Within PBE+D3, a sheet of GeSe (-1% biaxial strain in its plane) is found to have a theoretical VBM–CBM gap of 2.34 eV. BaMg$_2$As$_2$ (P-3m1, #164) (in the BaMg$_2$P$_2$ lattice) was studied in DFT-HSE06, where its theoretical VBM–CBM gap equals 1.61 eV. Within DFT (LDA), Cs2In2Br3Cl3 (Fmm2) is found to have a theoretical VBM–CBM gap of 0.50 eV. MgZnO2 (R-3m) was studied in DFT-PBE, where its theoretical VBM–CBM gap equals 2.21 eV. When Mg0.5Zn0.5O (alloy) is measured, the band gap is 4.5 eV (film, metastable solid solution).